crystal & space group & case & theory & remark & result \\
\hline
Pd$_3$W(100) slab & #59 & 4.5 Å thick film & HSE06 & - & work function 5.03 eV \\
VSc$_3$O$_6$ & #148 & Zr at the Sc position (Zr$_\text{Sc}$), Zr doping level: 8.33% & r²SCAN & - & lattice constant a 8.846 Å; lattice constant c 10.27 Å; mean distance from the doped site to its 6 nearest neighbours 2.108 Å; change in volume per atom 1.027 % \\
Zn$_4$CdSe$_4$Te & #160 & - & PBEsol & - & lowest optical phonon at the zone centre (negative if imaginary) 24.68 cm⁻¹ \\
Zr$_2$Hf$_3$S$_5$Se$_5$ & #8 & sheet, 1 monolayer & LDA & - & ionization energy 5.98 eV \\
Au$_2$Ba$_5$O$_8$ & #139 & neutral interstitial O (O$_\text{i}$), 30-atom supercell & PBEsol & doubtful: the moment doesn't fit the electron count, so bands are partly filled on this k-mesh & net spin moment of the cell 1.549 μB; largest spin moment on one atom 0.572 μB \\
GaCdZnAgTe$_4$ & #6 & - & r²SCAN & - & calculated band gap 0.00 eV \\
TiAg$_4$Se$_4$ & #121 & Hf at the Ti position (Hf$_\text{Ti}$), 1 out of 4 & r²SCAN & - & lattice constant a 6.235 Å; lattice constant c 11.67 Å; mean distance from the doped site to its 4 nearest neighbours 2.538 Å; change in volume per atom 1.166 % \\
AlRu$_4$Nb$_3$(110) slab & #123 & 6.5 Å thick film & HISS & doubtful: it includes the strain energy of another functional's geometry & surface energy 2.57 J/m2 \\
GaNi$_4$Ta(010) slab & #12 & 15.5 Å thick film & HSE06 & - & density of states within about 0.2 eV of the Fermi level 0.411 states/eV per atom \\
Sr3SSe2 & P-3m1 & neutral Se-on-S antisite, 24-atom cell & HSE06 & - & mean outward shift of the defect site's first shell of neighbours 0.042 Å; largest shift of a host atom 0.043 Å \\
Au$_2$Mg$_4$Ca & #136 & Sr at the Ca position (Sr$_\text{Ca}$), 1 out of 4 & r²SCAN & - & density of states within about 0.4 eV of the Fermi level 0.382 states/eV per atom \\
WSTe & - & sheet & HISS & doubtful & ionization energy 6.32 eV \\